We ran r2SCAN+rVV10 on CaY<sub>5</sub>Bi<sub>6</sub> [C2/m] and found that its electric field gradient (EFG) V<sub>zz</sub> at calcium nuclei is 0.02 ×10²¹ V/m². When Ti3TaNi12 [P4/mmm] is calculated with r2SCAN, the electric field gradient (EFG) V<sub>zz</sub> at tantalum nuclei is 3.31 ×10²¹ V/m², the Ta quadrupolar asymmetry parameter η<sub>Q</sub> is 0.00, the absolute value of the nuclear quadrupole coupling constant of tantalum is 254 MHz and the highest NQR transition frequency for Ta is 54.4 MHz. When NaLa<sub>2</sub>RuO<sub>6</sub> [P2<sub>1</sub>/c] is calculated with r2SCAN, the electric field gradient (EFG) V<sub>zz</sub> at sodium nuclei is -0.43 ×10²¹ V/m², the Na quadrupolar asymmetry parameter η<sub>Q</sub> is 0.98, the absolute value of the nuclear quadrupole coupling constant of sodium is 1.08 MHz, the highest NQR transition frequency for Na is 0.622 MHz, the electric field gradient (EFG) V<sub>zz</sub> at lanthanum nuclei is -11.4 ×10²¹ V/m² and the La quadrupolar asymmetry parameter η<sub>Q</sub> is 0.31. We ran r2SCAN on Fe<sub>5</sub>Pd [Cmmm] and found that its electric field gradient (EFG) V<sub>zz</sub> at palladium nuclei is 3.47 ×10²¹ V/m², its Pd quadrupolar asymmetry parameter η<sub>Q</sub> is 0.05, its absolute value of the nuclear quadrupole coupling constant of palladium is 55.4 MHz and its highest NQR transition frequency for Pd is 16.6 MHz. We ran r2SCAN on Sc<sub>2</sub>GaSn<sub>3</sub> [I4<sub>1</sub>/amd] and found that its electric field gradient (EFG) V<sub>zz</sub> at scandium nuclei is 0.22 ×10²¹ V/m², its Sc quadrupolar asymmetry parameter η<sub>Q</sub> is 0.18, its absolute value of the nuclear quadrupole coupling constant of scandium is 1.17 MHz, its highest NQR transition frequency for Sc is 0.251 MHz, its electric field gradient (EFG) V<sub>zz</sub> at gallium nuclei is 0.28 ×10²¹ V/m² and its Ga quadrupolar asymmetry parameter η<sub>Q</sub> is 0.00. When C<sub>6</sub>H<sub>20</sub>N<sub>2</sub>S<sub>6</sub> [P2/c] is calculated with r2SCAN+rVV10, the electric field gradient (EFG) V<sub>zz</sub> at nitrogen nuclei is -3.10 ×10²¹ V/m², the N quadrupolar asymmetry parameter η<sub>Q</sub> is 0.02, the absolute value of the nuclear quadrupole coupling constant of nitrogen is 1.53 MHz and the highest NQR transition frequency for N is 1.16 MHz. When WTeSe [C2/m] is calculated with r2SCAN+rVV10, the electric field gradient (EFG) V<sub>zz</sub> at tungsten nuclei is -16.4 ×10²¹ V/m², the W quadrupolar asymmetry parameter η<sub>Q</sub> is 0.64, the electric field gradient (EFG) V<sub>zz</sub> at tellurium nuclei is 33.8 ×10²¹ V/m², the Te quadrupolar asymmetry parameter η<sub>Q</sub> is 0.89, the electric field gradient (EFG) V<sub>zz</sub> at selenium nuclei is -6.15 ×10²¹ V/m² and the Se quadrupolar asymmetry parameter η<sub>Q</sub> is 0.34. We ran r2SCAN on AgZrTeO<sub>6</sub> [C2/c] and found that its electric field gradient (EFG) V<sub>zz</sub> at silver nuclei is -6.63 ×10²¹ V/m², its Ag quadrupolar asymmetry parameter η<sub>Q</sub> is 0.59, its electric field gradient (EFG) V<sub>zz</sub> at zirconium nuclei is 14.0 ×10²¹ V/m², its Zr quadrupolar asymmetry parameter η<sub>Q</sub> is 0.48, its absolute value of the nuclear quadrupole coupling constant of zirconium is 59.6 MHz and its highest NQR transition frequency for Zr is 17.2 MHz. When NaCuZrSe<sub>3</sub> [Pnma] is calculated with r2SCAN, the electric field gradient (EFG) V<sub>zz</sub> at sodium nuclei is 0.45 ×10²¹ V/m², the Na quadrupolar asymmetry parameter η<sub>Q</sub> is 0.01, the absolute value of the nuclear quadrupole coupling constant of sodium is 1.13 MHz, the highest NQR transition frequency for Na is 0.564 MHz, the electric field gradient (EFG) V<sub>zz</sub> at copper nuclei is 2.03 ×10²¹ V/m² and the Cu quadrupolar asymmetry parameter η<sub>Q</sub> is 0.20. When YPd2F8 [C2/m] is calculated with r2SCAN, the electric field gradient (EFG) V<sub>zz</sub> at yttrium nuclei is 4.54 ×10²¹ V/m² and the Y quadrupolar asymmetry parameter η<sub>Q</sub> is 0.16. We ran r2SCAN on TlAlF<sub>4</sub> [C2/c] and found that its electric field gradient (EFG) V<sub>zz</sub> at thallium nuclei is -4.63 ×10²¹ V/m², its Tl quadrupolar asymmetry parameter η<sub>Q</sub> is 0.22, its electric field gradient (EFG) V<sub>zz</sub> at aluminum nuclei is -2.37 ×10²¹ V/m², its Al quadrupolar asymmetry parameter η<sub>Q</sub> is 0.06, its absolute value of the nuclear quadrupole coupling constant of aluminum is 8.39 MHz and its highest NQR transition frequency for Al is 2.52 MHz. We ran r2SCAN on Zr4RhN2 [Cmcm] and found that its electric field gradient (EFG) V<sub>zz</sub> at rhodium nuclei is 12.5 ×10²¹ V/m², its Rh quadrupolar asymmetry parameter η<sub>Q</sub> is 0.74, its electric field gradient (EFG) V<sub>zz</sub> at nitrogen nuclei is -0.34 ×10²¹ V/m², its N quadrupolar asymmetry parameter η<sub>Q</sub> is 0.31, its absolute value of the nuclear quadrupole coupling constant of nitrogen is 0.170 MHz and its highest NQR transition frequency for N is 0.140 MHz. When Hf<sub>2</sub>TaSn [P4/mmm] is calculated with r2SCAN, the electric field gradient (EFG) V<sub>zz</sub> at hafnium nuclei is -2.18 ×10²¹ V/m², the Hf quadrupolar asymmetry parameter η<sub>Q</sub> is 0.00, the absolute value of the nuclear quadrupole coupling constant of hafnium is 178 MHz, the highest NQR transition frequency for Hf is 38.1 MHz, the electric field gradient (EFG) V<sub>zz</sub> at tantalum nuclei is 26.8 ×10²¹ V/m² and the Ta quadrupolar asymmetry parameter η<sub>Q</sub> is 0.00. When KNa<sub>3</sub>Al<sub>4</sub>Se<sub>6</sub> [C2/m] is calculated with r2SCAN+rVV10, the electric field gradient (EFG) V<sub>zz</sub> at potassium nuclei is -1.59 ×10²¹ V/m², the K quadrupolar asymmetry parameter η<sub>Q</sub> is 0.01, the absolute value of the nuclear quadrupole coupling constant of potassium is 2.32 MHz, the highest NQR transition frequency for K is 1.16 MHz, the electric field gradient (EFG) V<sub>zz</sub> at aluminum nuclei is -3.43 ×10²¹ V/m² and the Al quadrupolar asymmetry parameter η<sub>Q</sub> is 0.06. When CaMn<sub>2</sub>O<sub>4</sub> [Fddd] is calculated with r2SCAN+U, the electric field gradient (EFG) V<sub>zz</sub> at calcium nuclei is 5.84 ×10²¹ V/m², the Ca quadrupolar asymmetry parameter η<sub>Q</sub> is 0.04, the absolute value of the nuclear quadrupole coupling constant of calcium is 5.76 MHz, the highest NQR transition frequency for Ca is 1.23 MHz, the electric field gradient (EFG) V<sub>zz</sub> at manganese nuclei is 4.59 ×10²¹ V/m² and the Mn quadrupolar asymmetry parameter η<sub>Q</sub> is 0.94. We ran r2SCAN on V<sub>2</sub>MoZn [P4/mmm] and found that its electric field gradient (EFG) V<sub>zz</sub> at vanadium nuclei is -0.81 ×10²¹ V/m², its V quadrupolar asymmetry parameter η<sub>Q</sub> is 0.00, its absolute value of the nuclear quadrupole coupling constant of vanadium is 1.02 MHz, its highest NQR transition frequency for V is 0.219 MHz, its electric field gradient (EFG) V<sub>zz</sub> at molybdenum nuclei is 4.40 ×10²¹ V/m² and its Mo quadrupolar asymmetry parameter η<sub>Q</sub> is 0.00.